cubic ZnS (F-43m) with Al on 1.56% of the Zn sites (4.0×10²⁰ cm⁻³), periodic array of neutral dopants, at the undoped r2SCAN lattice by DFT-r2SCAN (remark: the same calculation in HSE06 missed its lab check) => change in the electron optical mass on including SOC (rigid bands of the undoped host filled with as many electrons) 0.0 %
an O vacancy near the interface of HfO2 on GaN(0001), 0.8 Å into the amorphous HfO2 from interface 1, the Ga face, (0001), of GaN against HfO2, at a site bonded to 1 Ga + 2 Hf by HISS (remark: one site in one model; a metastable level in HSE06; includes a wider rearrangement of the stack; not converged with the cell's size; a lower structure may be missing; the same calculation in HSE06 missed its lab check) => energy of the +2/+1 transition level relative to the valence-band edge of GaN 2.42 eV
Si(111) with a monolayer of H (one on each outermost Si atom), etch step (*Si)GeH2Cl + H2O(g) → *SiH + GeH2Cl(OH)(g) (H2O breaking the last Ge-Si back bond), simulation cell of 1.15 nm² by r2SCAN+rVV10 (remark: its k-points omit Γ, so the gap may be too wide) => lowest unoccupied orbital energy ε_LUMO of the slab relative to E_vac (post-step, any volatile product removed) -3.62 eV
additional S atom in a-TiSi, in one cell, at the highest saddle of the easiest endless path, with nearby atoms Ti 2.16, Si 2.33, Ti 2.42, Si 2.43, Ti 2.45 Å away, without zero-point energy by DFT-r2SCAN (remark: not checked against measurements; a site's energy may be too low, if the glass itself settled; a most stable site has a host atom moved to another place, and a lower one may have been missed; for H in metallic glasses such barriers are mostly above the measured ones; a learned potential made the glass) => E_a,diff 2.76 eV
layered hexagonal (held flat) AlN with Ca on 16.7% of the cation sites and Hf on 16.7% of the cation sites, clamped to the wurtzite phase's (0001) plane at 0% biaxial strain, one quasi-random Al32Ca8Hf8N48 cell by r2SCAN+rVV10 (remark: the same calculation in HSE06 missed its lab check) => calculated bandgap energy (counting any defect levels) 1.2 eV
4H-SiC, nearest-neighbor Sc(Si)–Cᵢ pair, at the k site of Si, total magnetic moment 0 μ_B for q = +1 and 1 μ_B for q = 0 by DD-r2SCAN + one-dimensional multiphonon theory with HSE06 coupling (remark: from an extrapolated curve; other routes probably dominate; such values missed their lab check badly, and real capture can be far faster) => electron-capture cross section of the +1 charge state at 300 K, direct multiphonon process 1.4e-18 cm²
NiSi (Pnma), C-O pair (C off-centre on a vacant Ni site and O off-centre on a vacant Ni site), MnP type structure, 96-site supercell, 3.21 Å apart, on lattice sites 3.34 Å apart, sharing 1 host neighbour, C beside 4 Si and 1 Ni, O beside 3 Si by DFT-r2SCAN => relaxation volume difference ΔΩ_rel (pair minus sum of isolated defects) 0.8 Å3, maximum displacement d_max of the host atoms 0.65 Å, net Bader charge of carbon -2.54 e, nearest C–Si separation 1.88 Å, offset Δr(C) from the lattice site 0.93 Å, net Bader charge of oxygen -1.72 e
F⁻-induced Ge-Ge bond breaking in GeH₂(GeH₃)-GeH₃ (a germanium cluster model) in water, with 2 extra water molecules treated explicitly, 1 mol L⁻¹ etchant, direct pathway involving no adduct by LC-ωPBE-D3(BJ)/SMD//B3LYP-D4 (remark: this method missed its lab check; no saddle was found, so a constrained structure stands in for it; in ωB97M-V/SMD it lies below a neighboring minimum, so is no barrier from that side) => TS1 Gibbs energy minus the sum of the isolated reactant Gibbs energies (Ge-F formation, Ge-Ge scission, T = 25 °C) 141.1 kJ/mol
amorphous In-Ga oxide (In:Ga = 2:1), O atom (bonded to 3 In and 1 Ga; 3.55 Å from the defect) at an O vacancy holding one H (charge -1; as H on metal; the missing O was bonded to 4 In; nearest metals In at 2.0 Å, In at 2.2 Å, In at 2.4 Å, In at 2.6 Å and Ga at 3.4 Å) by LAK on r2SCAN geometries (remark: such values missed their lab check; a learned potential made the glass; it may ionize in a larger cell; metals trap two of the electrons, and in HSE06 such forms are almost never as stable as charge +1; includes a lasting rearrangement of the glass) => ¹⁷O NMR quadrupolar coupling parameter C_Q 2.25 MHz
polar o-HfO₂ with 6.25% of the cations replaced by Sn, -2% biaxially strained (111) film, disorder represented by a single Hf₃₀Sn₂O₆₄ SQS, concerted polarization flip via Pbcm as the oxygens pass between cations from one side of their plane to the other by DFT-PBEsol (remark: not checked against measurements) => ferroelectric switching barrier 146.2 meV per formula unit, E_reversed − E_initial (dopants fixed in place) -3.3 meV per formula unit, spontaneous polarization P_s (half the switched charge along c) 67.2 μC/cm2
Cp abstraction from adsorbed AlCpCl2, giving adsorbed AlCl₂ and adsorbed Cp, on Al/Ru-terminated RuAl(110) by harmonic transition-state theory on optB88-vdW//rev-vdW-DF2 (remark: the same calculation in rev-vdW-DF2 missed its lab check on barriers) => log10 of the reactive sticking coefficient at 300 °C 0.0
clean amorphous InGaZnO₄ surface, Cl atom (bonded to Ta; Cl-Ta 2.26 Å; one of 2 alike) of intact adsorbed TaCl5, adsorbate coverage of 0.86 per nm² by HSE06 ΔSCF on r2SCAN+rVV10 geometries (remark: not checked against measurements; one small patch, and a learned potential made the glass; partly dissociated, with a bond stretched by over 18%; a bond of the surface opens) => Cl 2p3/2 chemical shift referenced to gas-phase TaCl₅, mean of 5 Cl bonded to Ta -0.60 eV